Y7Pd2S2, thin (010)-oriented layer, slab thickness of about 15 Å, surface indexed in the ordered cell by DFT-r2SCAN → vacuum work function 3.7 eV
tetragonal VW4Si3 (space group I4/mcm), (101)-oriented surface, 6.4 Å thick by DFT-HSE06 → vacuum work function 4.6 eV
hexagonal bismuth (space group P6_3/mmc), (10-10)-oriented surface, 9.3 Å thick by DFT-r2SCAN → vacuum work function 4.1 eV; vs experimental value: Bi (R-3m): work function = 4.23 eV (photoelectric)
tetragonal HfTa2N (space group P4/nmm), (100)-oriented surface, 9.8 Å thick by DFT-HSE06 → vacuum work function 3.6 eV
tetragonal ScPt2In (space group P4/mmm), (110)-oriented surface, 21.9 Å thick by SCAN+rVV10 → vacuum work function 4.4 eV
Hf2CBi (space group P63/mmc), (11-20) surface, 5.1 Å film by DFT-PBEsol → vacuum work function 4.0 eV
hexagonal Ru5Rh (space group P-6m2), (11-20)-oriented surface, 4.0 Å thick by DFT-PBEsol → vacuum work function 4.6 eV
Sr2Sn2Bi, thin (110)-oriented layer, ~9 Å thick, indexed on the ordered crystal's axes, outermost Sn replaced by In by TM → vacuum work function 3.1 eV